| Crystal | Symmetry | Case | Method | Remark | Result |
|---|---|---|---|---|---|
| bixbyite indium oxide | - | rhenium-on-indium substitution (site 1 of 2), site fraction 1/16 | DFT-PBEsol | doubtful: the moment doesn't fit the electron count, so bands are partly filled on this k-mesh | total spin moment per cell 2.963 Bohr magnetons; maximum site-projected spin moment 2.298 Bohr magnetons |
| intermetallic PdCuIn4 | I422 | neutral missing copper atom, 24-atom cell, chemical potentials of the pure elements | AM05 | doubtful: it includes the strain energy of another functional's geometry | formation energy 0.55 eV |
| Ge2SeTe | - | lithium-on-germanium substitution (3-fold site) in a sheet, dopant: Li, 12.5% | DFT-HSE06 | doubtful | work function Φ 4.61 eV |
| iron monoboride | Cmcm | cobalt-on-iron substitution, site fraction 1/12 | AM05 | - | near-Fermi-level density of states (DOS, window half-width ≈ 0.4 eV) 0.790 states/eV per atom; degree of spin polarisation around EF -47.65 % |
| lutetium oxide | R-3c | nitrogen-on-oxygen substitution, site fraction 1/18 | DFT-r2SCAN | - | total spin moment per cell 1 Bohr magnetons; maximum site-projected spin moment 0.705 Bohr magnetons |
| BaPt2As (barium platinum arsenide) | Fddd | - | DFT-HSE06 | - | computed VBM–CBM gap 0.00 eV |
| Cr3C2 | R-3c | - | PBEsol+DMFT | - | long-time d-shell moment in the paramagnet (maximum over sites) 0.365 Bohr magnetons; largest unscreened (instantaneous) d-shell local moment 1.936 Bohr magnetons; quasiparticle mass enhancement 1/Z 1.370 |
| Sc2SbS | R3m | (11-20) surface, 3.7 Å film | DFT-PBEsol | - | surface energy per unit area 0.91 J/m^2 |